Simulation summary

We ran r2SCAN+rVV10 on the reaction In-O + H2S → In-SH + H-O of one molecule with one In-O bond in InGaZnO4 glass (at one 2.13 Å bond picked as typical, with the attacked In bonded to 6 O, and the leaving O to 1 Ga and 2 In at angles of 98° and 136° to the bond, before the molecule comes) (remark: a learned potential made the glass) and found that its Bader charge on In at the site of attack is 1.92 e and its leaving O Bader charge is -1.29 e.